Computed values

Crystal  Space group  experiment  Method  Remark  Result
IrSiO4  P1  -  r²SCAN  -  largest atomic moment 0.25 μB; magnetisation 0.00 T; size of the spin polarisation at Fermi level 0.00 %; lead of parallel spins over the best other order -8 meV per magnetic atom
iron oxyfluoride  P6_3/mmc  FeOF (tetragonal, P42/mnm): ordered moment = 4.8 μB (for Fe, neutron diffraction)  r²SCAN+U  -  largest atomic moment 3.84 μB; magnetisation 0.00 T; lead of parallel spins over the best other order -267 meV per magnetic atom
Cu3FeRh4O9  Cmc21  -  r²SCAN+U  -  largest atomic moment 3.80 μB; magnetisation 0.00 T; lead of parallel spins over the best other order -162 meV per magnetic atom
MnB4  Pnnm  -  r²SCAN  -  largest atomic moment 0.73 μB; magnetisation 0.00 T; size of the spin polarisation at Fermi level 0.00 %; lead of parallel spins over the best other order -15 meV per magnetic atom
AgV2O5  Pna21  -  r²SCAN+U  the magnetic order is undecided  largest atomic moment 0.76 μB; magnetisation 0.11 T; lead of parallel spins over the best other order 0.0 meV per magnetic atom
YFe2GeSi  I4mm  -  r²SCAN  -  largest atomic moment 2.67 μB; magnetisation 0.74 T; size of the spin polarisation at Fermi level 11 %; lead of parallel spins over the best other order 37 meV per magnetic atom
NiFe2TaO6  P1  -  r²SCAN+U  -  largest atomic moment 3.90 μB; magnetisation 0.76 T; lead of parallel spins over the best other order -33 meV per magnetic atom
Mn3Co2Ge5  Pmmm  -  r²SCAN  -  largest atomic moment 3.63 μB; magnetisation 0.00 T; size of the spin polarisation at Fermi level 0.00 %; lead of parallel spins over the best other order -38 meV per magnetic atom
Co8GeS8  Fm-3m  -  r²SCAN  -  largest atomic moment 1.10 μB; magnetisation 0.00 T; size of the spin polarisation at Fermi level 0.00 %
Ca7Ni13  Cmcm  -  r²SCAN  the magnetic order is undecided  largest atomic moment 0.25 μB; magnetisation 0.08 T; size of the spin polarisation at Fermi level 19 %; lead of parallel spins over the best other order 0.0 meV per magnetic atom
Li2Mn2GeO5  Cm  -  r²SCAN  -  largest atomic moment 3.82 μB; magnetisation 0.00 T; lead of parallel spins over the best other order -262 meV per magnetic atom
InTaF3  Cmm2  -  r²SCAN  the magnetic order is undecided  largest atomic moment 0.15 μB; magnetisation 0.01 T; size of the spin polarisation at Fermi level 4 %; lead of parallel spins over the best other order 1 meV per magnetic atom
olivine manganese orthogermanate  -  -  r²SCAN  -  largest atomic moment 4.21 μB; magnetisation 0.00 T; lead of parallel spins over the best other order -37 meV per magnetic atom
Nb2Fe  Cmmm  -  r²SCAN  -  largest atomic moment 2.54 μB; magnetisation 0.00 T; size of the spin polarisation at Fermi level 0.00 %; lead of parallel spins over the best other order -18 meV per magnetic atom
Cr3S4  Fd-3m  Cr3S4 (monoclinic, C2/m): ordered moment = 2.3 μB (for Cr, neutron diffraction)  r²SCAN  -  largest atomic moment 3.24 μB; magnetisation 0.91 T; size of the spin polarisation at Fermi level 100 %; lead of parallel spins over the best other order 48 meV per magnetic atom
LiCa5CoPd3N2  Pmm2  -  r²SCAN  -  largest atomic moment 1.34 μB; magnetisation 0.00 T; size of the spin polarisation at Fermi level 0.00 %; lead of parallel spins over the best other order -271 meV per magnetic atom
BaYCu2O5  P4/mmm  -  r²SCAN  -  largest atomic moment 0.64 μB; magnetisation 0.00 T; size of the spin polarisation at Fermi level 0.00 %; lead of parallel spins over the best other order -51 meV per magnetic atom
ScMo2N3  P6_3/mmc  -  r²SCAN  -  largest atomic moment 0.33 μB; magnetisation 0.00 T; size of the spin polarisation at Fermi level 0.00 %; lead of parallel spins over the best other order -6 meV per magnetic atom
Fe2Ga2Te5  P-1  -  r²SCAN+rVV10  -  largest atomic moment 2.94 μB; magnetisation 0.00 T; size of the spin polarisation at Fermi level 0.00 %; lead of parallel spins over the best other order -45 meV per magnetic atom
ZnNiFeGaO5  P3m1  -  HSE  -  largest atomic moment 3.72 μB; magnetisation 0.00 T; lead of parallel spins over the best other order -139 meV per magnetic atom
Mn4AlSnGe  C2/m  -  r²SCAN  -  largest atomic moment 3.51 μB; magnetisation 0.00 T; size of the spin polarisation at Fermi level 0.00 %; lead of parallel spins over the best other order -105 meV per magnetic atom
Cr2GaGe  P4/nmm  -  r²SCAN  -  largest atomic moment 3.24 μB; magnetisation 0.06 T; size of the spin polarisation at Fermi level 25 %
rock-salt nickel(II) oxide  -  ordered moment = 2 μB (rock salt, for Ni)  r²SCAN+U+rVV10  -  largest atomic moment 1.66 μB; magnetisation 0.00 T; lead of parallel spins over the best other order -112.8 meV per magnetic atom
U2Re3Si  P6_3/mmc  -  r²SCAN  -  largest atomic moment 1.33 μB; magnetisation 0.00 T; size of the spin polarisation at Fermi level 0.00 %; lead of parallel spins over the best other order -18.6 meV per magnetic atom